bare Al(111), ordered monolayer of the sulfonic acid C18H38O3S (R-SO3H → RSO3* + ½ H2, R = octadecyl), 4.15 molecules per nm², 2 per cell by r2SCAN+rVV10 on rev-vdW-DF2 geometries (remark: not checked against measurements; a thicker slab binds a little more weakly) -> monolayer formation energy per molecule from the uncoated substrate and the vapor (negative values favorable) -3.55 eV
clean rhodium (111) surface, ordered monolayer of the phosphonic acid C12H24F3O3P (R-PO(OH)2 → RPO3H* + ½ H2, R = 12,12,12-trifluorododecyl), 4.6 molecules per square nanometre, with 2 in the computational cell by BEEF-vdW on rev-vdW-DF2 geometries (remark: not checked against measurements) -> monolayer formation energy per molecule from the uncoated substrate and the vapor (negative values favorable) -1.75 eV, work function of the unfunctionalized surface 5.36 eV
clean tantalum (110) surface, ordered monolayer of the sulfonic acid C18H38O3S (R-SO3H → RSO3* + ½ H2, R = octadecyl), 5.21 molecules per square nanometre, with 2 in the computational cell by optB88-vdW on rev-vdW-DF2 geometries (remark: not checked against measurements) -> monolayer formation energy per molecule from the uncoated substrate and the vapor (negative values favorable) -4.63 eV
clean iridium (111) surface, ordered monolayer of the carboxylic acid C12H24O2 (R-COOH → RCOO* + ½ H2, R = undecyl), 3.93 molecules per square nanometre, with 1 in the computational cell by optB88-vdW on rev-vdW-DF2 geometries (remark: not checked against measurements; a thicker slab probably binds a little more strongly) -> monolayer formation energy per molecule from the uncoated substrate and the vapor (negative values favorable) -2.04 eV
clean MgO(100), ordered monolayer of the amine C18H39N (R-NH2 → RNH2*, R = octadecyl), 4.55 molecules per square nanometre, with 2 in the computational cell by rev-vdW-DF2 (remark: not checked against measurements) -> monolayer formation energy per molecule from the uncoated substrate and the vapor (negative values favorable) -2.11 eV, SAM formation energy per area vs the unfunctionalized surface and gas-phase precursor (favorable when negative) -9.6 eV/nm²
bare Cu(100), ordered monolayer of the sulfonic acid C10H5F17O3S (R-SO3H → RSO3* + ½ H2, R = 1H,1H,2H,2H-perfluorodecyl), 2.63 molecules per nm², 1 per cell by optB88-vdW on rev-vdW-DF2 geometries (remark: not checked against measurements) -> monolayer formation energy per molecule from the uncoated substrate and the vapor (negative values favorable) -2.62 eV
bare RuAl(110), ordered monolayer of the amine C10H6F17N (R-NH2 → RNH2*, R = 1H,1H,2H,2H-perfluorodecyl), 3.19 molecules per nm², 2 per cell by BEEF-vdW on rev-vdW-DF2 geometries (remark: not checked against measurements; r2SCAN+rVV10's magnetism here may be an artefact) -> monolayer formation energy per molecule from the uncoated substrate and the vapor (negative values favorable) -1.52 eV, work function of the unfunctionalized surface 4.91 eV
4H-SiC(0001), with one OH on each top Si atom, ordered monolayer of the silanetriol C6H7F9O3Si (O-H* + R-Si(OH)3 → O-Si(OH)2R* + H2O, R = 1H,1H,2H,2H-perfluorohexyl), 3.05 molecules per nm², 1 per cell by rev-vdW-DF2 (remark: not checked against measurements; on the hexagonally stacked one of this polytype's two terraces; the silanes aren't cross-linked) -> monolayer formation energy per molecule from the uncoated substrate and the vapor (negative values favorable) -1.03 eV, SAM formation energy per area vs the unfunctionalized surface and gas-phase precursor (favorable when negative) -3.1 eV/nm²
clean nickel (111) surface, ordered monolayer of the carboxylic acid C7HF5O2 (R-COOH → RCOO* + ½ H2, R = pentafluorophenyl), 3.21 molecules per square nanometre, with 2 in the computational cell by BEEF-vdW on rev-vdW-DF2 geometries (remark: not checked against measurements) -> monolayer formation energy per molecule from the uncoated substrate and the vapor (negative values favorable) -1.00 eV, work function of the unfunctionalized surface 5.28 eV
clean RuO$_{2}$(110), ordered monolayer of the amine C18H39N (R-NH2 → RNH2*, R = octadecyl), 3.4 molecules per square nanometre, with 2 in the computational cell by rev-vdW-DF2 (remark: not checked against measurements; r2SCAN+rVV10's magnetism here may be an artefact; without spin, though the layer may be magnetic) -> monolayer formation energy per molecule from the uncoated substrate and the vapor (negative values favorable) -3.35 eV, SAM formation energy per area vs the unfunctionalized surface and gas-phase precursor (favorable when negative) -11.4 eV/nm²
bare Ag(111), ordered monolayer of the carboxylic acid C12H24O2 (R-COOH → RCOO* + ½ H2, R = undecyl), 5.56 molecules per nm², 2 per cell by BEEF-vdW on rev-vdW-DF2 geometries (remark: not checked against measurements) -> monolayer formation energy per molecule from the uncoated substrate and the vapor (negative values favorable) -0.52 eV, work function of the unfunctionalized surface 4.65 eV
bare rutile SnO2(110), ordered monolayer of the alcohol C12H26O (R-OH → RO* + H*, R = dodecyl, H* on a surface anion), 4.66 molecules per nm², 2 per cell by BEEF-vdW on rev-vdW-DF2 geometries (remark: not checked against measurements; sensitive to the slab's thickness; protons moved, so the layer isn't quite the equation's product) -> monolayer formation energy per molecule from the uncoated substrate and the vapor (negative values favorable) -1.60 eV
clean GaN(10$\bar{1}$0), ordered monolayer of the amine C12H27N (R-NH2 → RNH2*, R = dodecyl), 2.43 molecules per square nanometre, with 2 in the computational cell by optB88-vdW on rev-vdW-DF2 geometries (remark: not checked against measurements; protons moved, so the layer isn't quite the equation's product) -> monolayer formation energy per molecule from the uncoated substrate and the vapor (negative values favorable) -3.21 eV
clean tungsten (110) surface, ordered monolayer of the carboxylic acid C12H22O2 (R-COOH → RCOO* + ½ H2, R = undec-10-enyl), 3.54 molecules per square nanometre, with 1 in the computational cell by rev-vdW-DF2 (remark: not checked against measurements; a carboxylate has bent over, and binds through its carbon too) -> monolayer formation energy per molecule from the uncoated substrate and the vapor (negative values favorable) -3.13 eV, SAM formation energy per area vs the unfunctionalized surface and gas-phase precursor (favorable when negative) -11.1 eV/nm²
bare WC(0001), ending in W, ordered monolayer of the carboxylic acid C13H26O2 (R-COOH → RCOO* + ½ H2, R = dodecyl), 4.55 molecules per nm², 1 per cell by BEEF-vdW on rev-vdW-DF2 geometries (remark: not checked against measurements; a carboxylate has bent over, and binds through its carbon too) -> monolayer formation energy per molecule from the uncoated substrate and the vapor (negative values favorable) -2.05 eV
pristine m-ZrO$_{2}$(001), ordered monolayer of the alcohol C12H26O (R-OH → RO* + H*, R = dodecyl, H* on a surface anion), 2.48 molecules per square nanometre, with 2 in the computational cell by BEEF-vdW on rev-vdW-DF2 geometries (remark: not checked against measurements; the surface may rebuild to a lower form; includes a rearrangement of the surface) -> monolayer formation energy per molecule from the uncoated substrate and the vapor (negative values favorable) -2.22 eV
clean AlN(10$\bar{1}$0), ordered monolayer of the carboxylic acid C13H23F3O2 (R-COOH → RCOO* + H*, R = 12,12,12-trifluorododecyl, H* on a surface anion), 4.32 molecules per square nanometre, with 2 in the computational cell by r2SCAN+rVV10 on rev-vdW-DF2 geometries (remark: not checked against measurements) -> monolayer formation energy per molecule from the uncoated substrate and the vapor (negative values favorable) -5.15 eV
clean (101) facet of anatase-phase TiO$_{2}$, ordered monolayer of the thiol C6HF5S (R-SH → RS* + H*, R = pentafluorophenyl, H* on a surface anion), 2.07 molecules per square nanometre, with 2 in the computational cell by r2SCAN+rVV10 on rev-vdW-DF2 geometries (remark: not checked against measurements) -> monolayer formation energy per molecule from the uncoated substrate and the vapor (negative values favorable) -1.25 eV
clean NiAl(110), ordered monolayer of the phosphonic acid C4H11O3P (R-PO(OH)2 → RPO3* + H2, R = butyl), 4.33 molecules per square nanometre, with 1 in the computational cell by optB88-vdW on rev-vdW-DF2 geometries (remark: not checked against measurements) -> monolayer formation energy per molecule from the uncoated substrate and the vapor (negative values favorable) -2.78 eV
clean gold (111) surface, ordered monolayer of the alcohol C4H10O (R-OH → RO* + ½ H2, R = butyl), 5.49 molecules per square nanometre, with 2 in the computational cell by r2SCAN+rVV10 on rev-vdW-DF2 geometries (remark: not checked against measurements; without the herringbone reconstruction) -> monolayer formation energy per molecule from the uncoated substrate and the vapor (negative values favorable) 0.56 eV, work function of the unfunctionalized surface 5.28 eV
clean TiN(100), ordered monolayer of the phosphonic acid C11H26NO3P (R-PO(OH)2 → RPO3H* + ½ H2, R = 11-aminoundecyl), 4.48 molecules per square nanometre, with 2 in the computational cell by r2SCAN+rVV10 on rev-vdW-DF2 geometries (remark: not checked against measurements) -> monolayer formation energy per molecule from the uncoated substrate and the vapor (negative values favorable) -4.42 eV, work function of the unfunctionalized surface 2.78 eV
clean rhenium (0001) surface, ordered monolayer of the carboxylic acid C5H10O2 (R-COOH → RCOO* + ½ H2, R = butyl), 5.08 molecules per square nanometre, with 1 in the computational cell by BEEF-vdW on rev-vdW-DF2 geometries (remark: not checked against measurements) -> monolayer formation energy per molecule from the uncoated substrate and the vapor (negative values favorable) -1.39 eV, work function of the unfunctionalized surface 5.22 eV
clean platinum (111) surface, ordered monolayer of the carboxylic acid C7H5F9O2 (R-COOH → RCOO* + ½ H2, R = 1H,1H,2H,2H-perfluorohexyl), 3.75 molecules per square nanometre, with 1 in the computational cell by optB88-vdW on rev-vdW-DF2 geometries (remark: not checked against measurements) -> monolayer formation energy per molecule from the uncoated substrate and the vapor (negative values favorable) -0.97 eV
bare wurtzite ZnO(10-10), ordered monolayer of the carboxylic acid C7H6O2 (R-COOH → RCOO* + H*, R = phenyl, H* on a surface anion), 3.98 molecules per nm², 2 per cell by r2SCAN+rVV10 on rev-vdW-DF2 geometries (remark: not checked against measurements) -> monolayer formation energy per molecule from the uncoated substrate and the vapor (negative values favorable) -2.59 eV